We ran HSE06 on RuSi (space group Cmcm) (in the PtSi lattice) and found that its mean density of states in a window of roughly ±0.2 eV centred on E_F is 0.570 states/eV per atom and its ⟨v_F⟩ is 4.844 10⁵ m/s.
When α-GeTe (applied [0001]–[1-100] shear of +1.5%) is calculated with HSE06, the theoretical lowest direct bandgap is 1.026 eV, the E_strain is 0.625 meV atom⁻¹ and the shear stress σ_s is 0.484 GPa.